crystal, space group, case, functional, theoretical energy gap [eV]
MgRh2, -, "slab model of the (10-10) surface, ca. 13 Å thick, outermost magnesium exchanged for aluminum", HSE12s, 0.00
tetragonal AgCuTl2Cl6(100) surface, "I4/mmm, #139", d_slab = 13.7 Å, r²SCAN, 0.00
tetragonal MoCo3Al2(110) surface, "P4/mmm, #123", d_slab = 9.7 Å, HSE, 0.00
tetragonal Sc2MoO6(001) surface, "P4_2/mnm, #136", d_slab = 18.5 Å, HISS, 3.70